At the r2SCAN level, Y2Sr2O5 [P4/mmm] shows a median optical transition energy of 8.377 eV.
According to DD-r2SCANH, Mg4SSe2Te [C2] has a median optical transition energy of 7.720 eV.
At the PBEsol level, SrGe3Te4 [Pm] (keeping the BaGe3Te4 lattice) shows a median optical transition energy of 1.822 eV.
According to r2SCAN, post-perovskite MgGeO3 [Cmcm] (+2% (100) biaxial strain) has a median optical transition energy of 11.17 eV, an energy difference ΔE with respect to the unstrained lattice of 9.638 meV atom⁻¹ and a ⟨σ_∥⟩ (tension positive) of 8.671 GPa.
According to MGGAC, ZnMgSSe [P63mc] has a median optical transition energy of 7.399 eV.
According to PBEsol, CsIBr6 [R-3] has a median optical transition energy of 2.888 eV.
At the SCAN+rVV10 level, GaCdInF6 [P312] shows a median optical transition energy of 7.473 eV.
According to HSE06+BSE, SbOCl [P4/nmm] has a median optical transition energy of 5.577 eV.
According to HSE12s, NbBi2LiO6 [R3] (ordered R3 structure with 67% unlike-atom pairs) (remark: doubtful: a label or description may not fit the structure that was computed) has a median optical transition energy of 6.788 eV.
According to PBEsol, AlIn4P4Sb [Imm2] (+3% (001) biaxial strain) has a median optical transition energy of 3.597 eV, an energy difference ΔE with respect to the unstrained lattice of 11.69 meV atom⁻¹ and a ⟨σ_∥⟩ (tension positive) of 2.348 GPa.
At the MGGAC level, YLiO2 [P4/nmm] (keeping the LiBiO2 lattice) shows a median optical transition energy of 8.989 eV.
According to rev-vdW-DF2, SiCl3 [R-3] (at p = 1.5 GPa) has a median optical transition energy of 9.153 eV.